Simulation summary

C12H4I4Se2S4 in P-1
functional: r2SCAN+rVV10
a-axis length: 7.383 Å
lattice constant b: 8.353 Å
lattice parameter c: 8.865 Å
mass per unit volume: 3.436 g/cc
average nearest-neighbor distance: 1.496 Å
d_min(S–first shell): 1.711 Å

Sn4BiAs2 in P1
functional: rev-vdW-DF2
density of states within about 0.4 eV of the Fermi energy: 0.285 states/eV per atom

HgCdTe2 in R3m
functional: PBEsol
ΔE_f: -0.26 eV per atom

TlGaF6 in R-3, biaxial ε_∥ = +3%, (0001) plane
functional: TASK
remark: doubtful
hole eff. mass (directional harmonic avg.): 2.523 m_0

ScPd2Sb in Fm-3m
functional: mBEEF
V/N: 17.5 Å³/atom

TlInCdGeS4 in I222
functional: PET-MAD-S 1.6 (machine-learned potential)
remark: without LO-TO splitting
top zone-centre optical mode: 372 1/cm

Co5O8 in F-43m
functional: r²SCAN
density of states within about 0.4 eV of the Fermi energy: 0.734 states/eV per atom
spin polarization near E_F: -61.84 %
highest spin magnetic moment among all atomic sites: 2.716 Bohr magnetons

TaAg3 in P4/nmm
functional: OFR2
density of states within about 0.2 eV of the Fermi energy: 0.440 states/eV per atom